| Compound | Symmetry | Case | Theory | Remark | Result |
|---|---|---|---|---|---|
| TiW$_4$ | No. 69 | biaxial ε$_∥$ = -0.8%, (001) plane | PBE | - | D(E) averaged from about 0.2 eV below to about 0.2 eV above E$_F$ 0.674 states/eV per atom; E$_{strain}$ 3.019 meV/atom; average in-plane stress (σ$_{xx}$ + σ$_{yy}$)/2 (tensile > 0) -3.886 GPa |
| hexagonal GeSb$_2$Te$_4$ | No. 166 | shear strain of +1.8% between the [11$\bar{2}$0] and [1$\bar{1}$00] directions | PBE | doubtful | D(E) averaged from about 0.2 eV below to about 0.2 eV above E$_F$ 0.316 states/eV per atom |
| AlB$_3$N$_2$P$_2$ | No. 156 | biaxial ε$_∥$ = +1.2%, (0001) plane | PBE+D3(BJ) | - | D(E) averaged from about 0.2 eV below to about 0.2 eV above E$_F$ 0.170 states/eV per atom; average in-plane stress (σ$_{xx}$ + σ$_{yy}$)/2 (tensile > 0) 7.019 GPa |
| GaAlNAs | Pmm2 | on the lattice of GaAlNSb | r2SCAN | - | D(E) averaged from about 0.2 eV below to about 0.2 eV above E$_F$ 0.228 states/eV per atom; mean magnitude of the group velocity on the Fermi surface 8.241 10⁵ m/s |
| Zr$_2$NSe | No. 123 | with the lattice vectors of Zr$_2$NS | PBE | - | D(E) averaged from about 0.2 eV below to about 0.2 eV above E$_F$ 0.540 states/eV per atom; mean magnitude of the group velocity on the Fermi surface 7.670 10⁵ m/s |
| Ti2NiCN2 | P3m1 | - | PBE | - | D(E) averaged from about 0.2 eV below to about 0.2 eV above E$_F$ 0.413 states/eV per atom |
| RhTe2 | P-3m1 | on the lattice of NiTe2 | LDA | - | D(E) averaged from about 0.2 eV below to about 0.2 eV above E$_F$ 0.502 states/eV per atom; mean magnitude of the group velocity on the Fermi surface 7.256 10⁵ m/s |
| ordered Hf$_{0.5}$Ti$_{0.5}$Si$_{0.5}$Ge$_{0.5}$ | No. 6 | - | PBEsol | - | D(E) averaged from about 0.2 eV below to about 0.2 eV above E$_F$ 0.333 states/eV per atom |
| Ru2Ni2CuAl5 | P2/m | +1.2% uniaxial strain along [001] | PBE | - | D(E) averaged from about 0.2 eV below to about 0.2 eV above E$_F$ 0.344 states/eV per atom |
| NbCu | No. 166 | - | PBEsol | - | D(E) averaged from about 0.2 eV below to about 0.2 eV above E$_F$ 0.855 states/eV per atom; mean magnitude of the group velocity on the Fermi surface 5.393 10⁵ m/s |
| NbSSe | - | two-dimensional structure, +2% in-plane biaxial strain | GFN1-xTB (tight binding) | - | D(E) averaged from about 0.2 eV below to about 0.2 eV above E$_F$ 1.568 states/eV per atom; E$_{strain}$ 5.846 meV/atom; average in-plane stress (tensile positive) 1.343 N/m |
| ordered Sn$_{0.25}$Ge$_{0.75}$ | No. 115 | biaxial ε$_∥$ = +2%, (110) plane | PBEsol+SOC | - | D(E) averaged from about 0.2 eV below to about 0.2 eV above E$_F$ 0.072 states/eV per atom; E$_{strain}$ 6.177 meV/atom; average in-plane stress (σ$_{xx}$ + σ$_{yy}$)/2 (tensile > 0) 1.839 GPa |
| SnSi$_2$Ge$_3$ | No. 156 | -1% [0001] uniaxial strain | optB88-vdW | - | D(E) averaged from about 0.2 eV below to about 0.2 eV above E$_F$ 0.028 states/eV per atom |
| LuAuGe | No. 186 | +1.5% strain along [11$\bar{2}$0], no Poisson relaxation | revPBE | doubtful | D(E) averaged from about 0.2 eV below to about 0.2 eV above E$_F$ 0.152 states/eV per atom |
| PtSb | No. 194 | with the lattice vectors of NiSb | LDA | - | D(E) averaged from about 0.2 eV below to about 0.2 eV above E$_F$ 0.329 states/eV per atom; mean magnitude of the group velocity on the Fermi surface 8.634 10⁵ m/s |
| PbSiSb$_2$ | No. 160 | - | LDA | - | D(E) averaged from about 0.2 eV below to about 0.2 eV above E$_F$ 0.306 states/eV per atom; mean magnitude of the group velocity on the Fermi surface 5.052 10⁵ m/s |
| Co$_3$Ni$_4$Cu$_3$ | No. 156 | - | AM05 | - | D(E) averaged from about 0.2 eV below to about 0.2 eV above E$_F$ 0.943 states/eV per atom; spin polarisation in the vicinity of the Fermi level -57.33 %; highest spin magnetic moment among all atomic sites 1.705 μB |
| Lu$_3$NiGa$_5$ | No. 189 | - | MS2 | - | D(E) averaged from about 0.2 eV below to about 0.2 eV above E$_F$ 0.241 states/eV per atom |
| NbSi$_2$C$_3$ | No. 119 | -2% [001] uniaxial strain | PBEsol | - | D(E) averaged from about 0.2 eV below to about 0.2 eV above E$_F$ 0.405 states/eV per atom; E$_{strain}$ 3.055 meV/atom; uniaxial stress (tension positive) -3.882 GPa |
| HfWN2 | P-6m2 | -1.2% biaxial strain in the (0001) plane | PBEsol | - | D(E) averaged from about 0.2 eV below to about 0.2 eV above E$_F$ 0.232 states/eV per atom; mean magnitude of the group velocity on the Fermi surface 2.865 10⁵ m/s |
| BaNiS$_2$ | No. 129 | - | WC | - | D(E) averaged from about 0.2 eV below to about 0.2 eV above E$_F$ 0.479 states/eV per atom |
| Si$_5$C | No. 119 | +2% [001] uniaxial strain | LDA | - | D(E) averaged from about 0.2 eV below to about 0.2 eV above E$_F$ 0.062 states/eV per atom |
| CdTiO$_2$S | No. 123 | - | LDA | - | D(E) averaged from about 0.2 eV below to about 0.2 eV above E$_F$ 0.142 states/eV per atom |
| IrCo$_3$Si$_4$ | No. 6 | with the lattice vectors of IrPd$_3$Si$_4$ | LDA | - | D(E) averaged from about 0.2 eV below to about 0.2 eV above E$_F$ 0.819 states/eV per atom; highest spin magnetic moment among all atomic sites 0.001 μB |
| Ga4N2PAs | Pm | +0.8% biaxial strain in the (010) plane | PBEsol | - | D(E) averaged from about 0.2 eV below to about 0.2 eV above E$_F$ 0.114 states/eV per atom; E$_{strain}$ 1.322 meV/atom; average in-plane stress (σ$_{xx}$ + σ$_{yy}$)/2 (tensile > 0) 1.646 GPa |
| InGaAsBi | No. 25 | - | revTPSS | doubtful | D(E) averaged from about 0.2 eV below to about 0.2 eV above E$_F$ 0.091 states/eV per atom |
| Ge$_7$C | No. 215 | - | AM05 | - | D(E) averaged from about 0.2 eV below to about 0.2 eV above E$_F$ 0.080 states/eV per atom |
| CoPtNi$_2$Si$_4$ | No. 6 | - | LDA | - | D(E) averaged from about 0.2 eV below to about 0.2 eV above E$_F$ 0.295 states/eV per atom |
| ordered Hf$_{0.4}$Zr$_{0.4}$Ti$_{0.2}$N | No. 166 | - | vdW-DF2 | - | D(E) averaged from about 0.2 eV below to about 0.2 eV above E$_F$ 0.423 states/eV per atom |
| Nb$_2$VRe | No. 10 | +2% strain along [010], no Poisson relaxation | PBE | - | D(E) averaged from about 0.2 eV below to about 0.2 eV above E$_F$ 0.769 states/eV per atom; mean magnitude of the group velocity on the Fermi surface 4.946 10⁵ m/s |
| CuPd$_2$AuSn$_2$ | No. 164 | at p = 7.5 GPa | r2SCAN | - | D(E) averaged from about 0.2 eV below to about 0.2 eV above E$_F$ 0.239 states/eV per atom |
| Hf$_2$ZrCN$_2$ | No. 139 | biaxial ε$_∥$ = -0.8%, (001) plane | revPBE | - | D(E) averaged from about 0.2 eV below to about 0.2 eV above E$_F$ 0.244 states/eV per atom |